First-principles data

H-passivated Si(100)-2×1 surface made up of H–Si–Si–H dimers, band of the bend of SiH bonded to three Si (4 modes per cell) at the reacting site after the step Si-H* + Hf(NEtMe)4 → Si-Hf(NEtMe)3* + HNEtMe, A_cell = 1.2 nm² by DFT-PBEsol (remark: not checked against measurements; the product may have lower forms) -> infrared intensity (per cell, field normal to the surface) 0.3 km/mol
α-quartz silicon dioxide [P3_221], phosphorus-for-oxygen substitution, spin-polarized, total moment 2 μB at charge state +1 and 1 μB at charge state 0 by HISS (remark: the spin is unsure; such values missed their lab check) -> relaxation energy (charge +1, from the geometry of charge 0) 1.28 eV, Huang Rhys factor (charge +1, from the geometry of charge 0) 34, effective phonon energy (charge +1, along the +1/0 configuration coordinate) 31 meV, relaxation energy (charge 0, from the geometry of charge +1) 1.36 eV, Huang Rhys factor (charge 0, from the geometry of charge +1) 35, effective phonon energy (charge 0, along the +1/0 configuration coordinate) 32 meV